Calculated properties

With r2SCAN, we obtain for tetragonal PtNi2FeN in P4/mmm, #123 an ε2 at 0.5 eV excluding the intraband (Drude) term of 44, an ε2 at 0.75 eV excluding the intraband (Drude) term of 41, an ε2 at 1 eV excluding the intraband (Drude) term of 39, an ε2 at 1.25 eV excluding the intraband (Drude) term of 32, an ε2 at 1.5 eV excluding the intraband (Drude) term of 26 and an ε2 at 2 eV excluding the intraband (Drude) term of 21.
With r2SCAN, we obtain for B1 InSe an ε2 at 0.5 eV excluding the intraband (Drude) term of 0.00, an ε2 at 0.75 eV excluding the intraband (Drude) term of 0.00, an ε2 at 1 eV excluding the intraband (Drude) term of 0.00, an ε2 at 1.25 eV excluding the intraband (Drude) term of 0.00, an ε2 at 1.5 eV excluding the intraband (Drude) term of 0.00 and an ε2 at 2 eV excluding the intraband (Drude) term of 0.00.
Calculations on tetragonal ZnKRb2F6 in I4/m, #87 with r2SCAN yield an ε2 at 3 eV excluding the intraband (Drude) term of 1.6 and an ε2 at 5 eV excluding the intraband (Drude) term of 0.00.
Calculations on tetragonal Al4Pt3IrCa2 in P-4m2, #115 with r2SCAN yield an ε2 at 3 eV excluding the intraband (Drude) term of 7.4 and an ε2 at 5 eV excluding the intraband (Drude) term of 5.5.
With r2SCAN+rVV10, we obtain for trigonal Bi2Au in P-3m1, #164 an ε2 at 3 eV excluding the intraband (Drude) term of 5.5 and an ε2 at 5 eV excluding the intraband (Drude) term of 3.2.
With r2SCAN, we obtain for tetragonal MgLaCa2 in P4mm, #99 an ε2 at 0.5 eV excluding the intraband (Drude) term of 43, an ε2 at 0.75 eV excluding the intraband (Drude) term of 42, an ε2 at 1 eV excluding the intraband (Drude) term of 49, an ε2 at 1.25 eV excluding the intraband (Drude) term of 27, an ε2 at 1.5 eV excluding the intraband (Drude) term of 21 and an ε2 at 2 eV excluding the intraband (Drude) term of 10.
With r2SCAN, we obtain for ZrCu2 in P6/mmm an ε2 at 0.5 eV excluding the intraband (Drude) term of 49, an ε2 at 0.75 eV excluding the intraband (Drude) term of 45, an ε2 at 1 eV excluding the intraband (Drude) term of 44, an ε2 at 1.25 eV excluding the intraband (Drude) term of 45, an ε2 at 1.5 eV excluding the intraband (Drude) term of 46 and an ε2 at 2 eV excluding the intraband (Drude) term of 25.
Calculations on monoclinic Ga11PdCa in C2/m, #12 with r2SCAN yield an ε2 at 0.5 eV excluding the intraband (Drude) term of 153, an ε2 at 0.75 eV excluding the intraband (Drude) term of 112, an ε2 at 1 eV excluding the intraband (Drude) term of 88, an ε2 at 1.25 eV excluding the intraband (Drude) term of 71, an ε2 at 1.5 eV excluding the intraband (Drude) term of 52 and an ε2 at 2 eV excluding the intraband (Drude) term of 32.
With r2SCAN, we obtain for cubic InPtLi2 in F-43m, #216 an ε2 at 0.5 eV excluding the intraband (Drude) term of 13, an ε2 at 0.75 eV excluding the intraband (Drude) term of 24, an ε2 at 1 eV excluding the intraband (Drude) term of 44, an ε2 at 1.25 eV excluding the intraband (Drude) term of 23, an ε2 at 1.5 eV excluding the intraband (Drude) term of 9.4 and an ε2 at 2 eV excluding the intraband (Drude) term of 5.1.
Calculations on rhombohedral InZn3Ni4 in R-3m, #166 with r2SCAN yield an ε2 at 0.5 eV excluding the intraband (Drude) term of 32, an ε2 at 0.75 eV excluding the intraband (Drude) term of 15, an ε2 at 1 eV excluding the intraband (Drude) term of 15, an ε2 at 1.25 eV excluding the intraband (Drude) term of 17, an ε2 at 1.5 eV excluding the intraband (Drude) term of 15 and an ε2 at 2 eV excluding the intraband (Drude) term of 11.
Calculations on monoclinic Mo2Nb4Ta3 in C2/m, #12 with r2SCAN yield an ε2 at 0.5 eV excluding the intraband (Drude) term of 103, an ε2 at 0.75 eV excluding the intraband (Drude) term of 35, an ε2 at 1 eV excluding the intraband (Drude) term of 20, an ε2 at 1.25 eV excluding the intraband (Drude) term of 16, an ε2 at 1.5 eV excluding the intraband (Drude) term of 17 and an ε2 at 2 eV excluding the intraband (Drude) term of 21.
Calculations on tetragonal InNi2Lu2 in P4/mbm, #127 with r2SCAN yield an ε2 at 3 eV excluding the intraband (Drude) term of 11 and an ε2 at 5 eV excluding the intraband (Drude) term of 6.3.
With r2SCAN, we obtain for monoclinic Cu6Se2S in C2/m, #12 an ε2 at 0.5 eV excluding the intraband (Drude) term of 0.61, an ε2 at 0.75 eV excluding the intraband (Drude) term of 3.3, an ε2 at 1 eV excluding the intraband (Drude) term of 6.4, an ε2 at 1.25 eV excluding the intraband (Drude) term of 6.7, an ε2 at 1.5 eV excluding the intraband (Drude) term of 7.6 and an ε2 at 2 eV excluding the intraband (Drude) term of 11.
With r2SCAN, we obtain for tetragonal Mg2CaSi2 in I4/mmm, #139 an ε2 at 0.5 eV excluding the intraband (Drude) term of 8.2, an ε2 at 0.75 eV excluding the intraband (Drude) term of 4.8, an ε2 at 1 eV excluding the intraband (Drude) term of 5.5, an ε2 at 1.25 eV excluding the intraband (Drude) term of 6.4, an ε2 at 1.5 eV excluding the intraband (Drude) term of 9.1 and an ε2 at 2 eV excluding the intraband (Drude) term of 21.
Calculations on HfAuZn in P-6m2 with r2SCAN yield an ε2 at 0.5 eV excluding the intraband (Drude) term of 44, an ε2 at 0.75 eV excluding the intraband (Drude) term of 32, an ε2 at 1 eV excluding the intraband (Drude) term of 23, an ε2 at 1.25 eV excluding the intraband (Drude) term of 19, an ε2 at 1.5 eV excluding the intraband (Drude) term of 15 and an ε2 at 2 eV excluding the intraband (Drude) term of 18.
With r2SCAN, we obtain for orthorhombic Bi2Pd5 in Cccm, #66 an ε2 at 0.5 eV excluding the intraband (Drude) term of 80, an ε2 at 0.75 eV excluding the intraband (Drude) term of 54, an ε2 at 1 eV excluding the intraband (Drude) term of 40, an ε2 at 1.25 eV excluding the intraband (Drude) term of 37, an ε2 at 1.5 eV excluding the intraband (Drude) term of 32 and an ε2 at 2 eV excluding the intraband (Drude) term of 25.
Calculations on monoclinic PtNb2Si2 in C2/m, #12 with r2SCAN yield an ε2 at 0.5 eV excluding the intraband (Drude) term of 66, an ε2 at 0.75 eV excluding the intraband (Drude) term of 50, an ε2 at 1 eV excluding the intraband (Drude) term of 38, an ε2 at 1.25 eV excluding the intraband (Drude) term of 30, an ε2 at 1.5 eV excluding the intraband (Drude) term of 29 and an ε2 at 2 eV excluding the intraband (Drude) term of 21.
With r2SCAN, we obtain for Pd4Pt5Ge4 in I4/m an ε2 at 3 eV excluding the intraband (Drude) term of 12 and an ε2 at 5 eV excluding the intraband (Drude) term of 8.7.
Calculations on trigonal Sn2AgNi in P-3m1, #164 with r2SCAN yield an ε2 at 3 eV excluding the intraband (Drude) term of 13 and an ε2 at 5 eV excluding the intraband (Drude) term of 5.1.
Calculations on monoclinic Bi4As3Se in Pm, #6 with r2SCAN+rVV10 yield an ε2 at 0.5 eV excluding the intraband (Drude) term of 70, an ε2 at 0.75 eV excluding the intraband (Drude) term of 45, an ε2 at 1 eV excluding the intraband (Drude) term of 38, an ε2 at 1.25 eV excluding the intraband (Drude) term of 45, an ε2 at 1.5 eV excluding the intraband (Drude) term of 58 and an ε2 at 2 eV excluding the intraband (Drude) term of 48.
Calculations on rhombohedral AgNaCl3 in R-3c, #167 with r2SCAN yield an ε2 at 0.5 eV excluding the intraband (Drude) term of 10, an ε2 at 0.75 eV excluding the intraband (Drude) term of 6.1, an ε2 at 1 eV excluding the intraband (Drude) term of 2.8, an ε2 at 1.25 eV excluding the intraband (Drude) term of 1.7, an ε2 at 1.5 eV excluding the intraband (Drude) term of 1.5 and an ε2 at 2 eV excluding the intraband (Drude) term of 2.5.
With r2SCAN, we obtain for trigonal Y3As2Se in P-3m1, #164 an ε2 at 0.5 eV excluding the intraband (Drude) term of 27, an ε2 at 0.75 eV excluding the intraband (Drude) term of 4.7, an ε2 at 1 eV excluding the intraband (Drude) term of 1.6, an ε2 at 1.25 eV excluding the intraband (Drude) term of 0.74, an ε2 at 1.5 eV excluding the intraband (Drude) term of 0.47 and an ε2 at 2 eV excluding the intraband (Drude) term of 3.0.
Calculations on tetragonal CdTb2Ge2 in P4/mbm, #127 with r2SCAN yield an ε2 at 0.5 eV excluding the intraband (Drude) term of 23, an ε2 at 0.75 eV excluding the intraband (Drude) term of 20, an ε2 at 1 eV excluding the intraband (Drude) term of 18, an ε2 at 1.25 eV excluding the intraband (Drude) term of 19, an ε2 at 1.5 eV excluding the intraband (Drude) term of 19 and an ε2 at 2 eV excluding the intraband (Drude) term of 19.
With r2SCAN, we obtain for MgPd4Ga3 in R-3m an ε2 at 3 eV excluding the intraband (Drude) term of 7.3 and an ε2 at 5 eV excluding the intraband (Drude) term of 7.3.
Calculations on tetragonal GaCu4Th2Si3 in P-4m2, #115 with r2SCAN yield an ε2 at 3 eV excluding the intraband (Drude) term of 16 and an ε2 at 5 eV excluding the intraband (Drude) term of 9.7.
Calculations on monoclinic Bi2Mg5 in C2/c, #15 with r2SCAN+rVV10 yield an ε2 at 0.5 eV excluding the intraband (Drude) term of 93, an ε2 at 0.75 eV excluding the intraband (Drude) term of 61, an ε2 at 1 eV excluding the intraband (Drude) term of 45, an ε2 at 1.25 eV excluding the intraband (Drude) term of 34, an ε2 at 1.5 eV excluding the intraband (Drude) term of 28 and an ε2 at 2 eV excluding the intraband (Drude) term of 26.
Calculations on NiZnGe in F-43m with r2SCAN yield an ε2 at 3 eV excluding the intraband (Drude) term of 17 and an ε2 at 5 eV excluding the intraband (Drude) term of 6.0.
With r2SCAN+rVV10, we obtain for orthorhombic ZrInAuTe3 in Cmcm, #63 an ε2 at 3 eV excluding the intraband (Drude) term of 15 and an ε2 at 5 eV excluding the intraband (Drude) term of 8.6.
Calculations on SrPdSn in C2/m with r2SCAN yield an ε2 at 3 eV excluding the intraband (Drude) term of 6.3 and an ε2 at 5 eV excluding the intraband (Drude) term of 6.3.
Calculations on CaLa5Al3 in P63/mcm with r2SCAN yield an ε2 at 0.5 eV excluding the intraband (Drude) term of 54, an ε2 at 0.75 eV excluding the intraband (Drude) term of 38, an ε2 at 1 eV excluding the intraband (Drude) term of 39, an ε2 at 1.25 eV excluding the intraband (Drude) term of 35, an ε2 at 1.5 eV excluding the intraband (Drude) term of 31 and an ε2 at 2 eV excluding the intraband (Drude) term of 23.
Calculations on monoclinic PtYSi3 in P2/m, #10 with r2SCAN yield an ε2 at 3 eV excluding the intraband (Drude) term of 16 and an ε2 at 5 eV excluding the intraband (Drude) term of 10.
With r2SCAN, we obtain for orthorhombic Ga4RhLa in Cmcm, #63 an ε2 at 3 eV excluding the intraband (Drude) term of 12 and an ε2 at 5 eV excluding the intraband (Drude) term of 8.1.